When Sr2BN2Cl (R-3m, no. 166) is calculated with BEEF-vdW, the elastic constant C33 is 70.72 GPa, the elastic constant C44 is 11.65 GPa, the Poisson's ratio (Hill average) is 0.327, the longitudinal speed of sound in a polycrystal is 4.582 km/s, the transverse speed of sound in a polycrystal is 2.323 km/s and the elastic Debye temperature is 278.5 K.

When Al4FeNi3 (P4/mmm, no. 123) is calculated with r²SCAN, the calculated band gap is 0.00 eV.

When C (R-3m) (+2.4% shear strain between [1-100] and [0001]) is calculated with rVV10 (remark: doubtful: the cell may not be fully relaxed), the energy relative to the unstrained cell is -0.040 meV/atom and the shear stress is -0.039 GPa.

When magnesium indium oxide (Cmcm, no. 63) is calculated with HSE06, the density is 6.497 g/cm³, the mean distance to the nearest neighbour is 2.127 Å, the lattice constant a is 3.069 Å, the lattice constant b is 10.30 Å, the lattice constant c is 10.28 Å and the mean distance from the In site to its 6 nearest neighbours is 2.177 Å.

When AuTiZr2 (P4/mmm, no. 123) is calculated with PET-OMat-S (machine-learned potential), the bulk modulus is 108 GPa.

When Sn3Pb3S4Se2 (P3m1, no. 156) (+2% axial strain along [0001] at fixed cross-section) is calculated with LDA, the energy relative to the unstrained cell is 2.259 meV/atom and the uniaxial stress, positive in tension is 1.355 GPa.

When GaPOS3 (P1, no. 1) (+2.4% axial strain along [001] at fixed cross-section) is calculated with r²SCAN, the energy relative to the unstrained cell is 1.822 meV/atom and the uniaxial stress, positive in tension is 1.144 GPa.

When KCoO2 (P4/nmm) (-1% biaxial strain in the (001) plane) is calculated with r²SCAN (remark: not the ground state), the calculated band gap is 0.90 eV.